DFT results

When the GaN channel at +0% strain with indium in plane 4, beneath six aluminum nitride monolayers topped with NbN is calculated with DFT (PBEsol) (remark: planes in order from the GaN), the 2DEG sheet density is 16.3 10¹²/cm², the minimum nitride-plane buckling Δz_min is 0.56 Å, the 2D electron gas depth is 7.71 Å and the intersubband energy separation ΔE is 0.997 eV.
When TiN-gated GaN with a 9-monolayer nitride barrier (layer sequence 7×Al, 2×Ga) and In in channel monolayer 2 at strain ε = −2.4% is calculated with LDA (remark: planes in order from the GaN), the 2DEG sheet density is 10.9 10¹²/cm², the avg. barrier height is 2.07 eV, the minimum nitride-plane buckling Δz_min is 0.59 Å, the 2D electron gas depth is 3.51 Å and the intersubband energy separation ΔE is 1.07 eV.
When the NbC/AlN/GaN heterostructure at −1% strain with 12 monolayers of AlN and In in atomic layer 5 of the channel is calculated with DFT (PBEsol) (remark: planes in order from the GaN), the 2DEG sheet density is 19.9 10¹²/cm², the avg. barrier height is 2.02 eV, the minimum nitride-plane buckling Δz_min is 0.58 Å, the 2D electron gas depth is 9.82 Å and the intersubband energy separation ΔE is 0.899 eV.
When Hf/(AlN)_14/GaN (ε = −2.4%, In in channel layer 3) is calculated with LDA (remark: planes in order from the GaN), the 2DEG sheet density is 40.2 10¹²/cm², the avg. barrier height is 1.70 eV, the minimum nitride-plane buckling Δz_min is 0.58 Å, the 2D electron gas depth is 5.52 Å and the intersubband energy separation ΔE is 1.26 eV.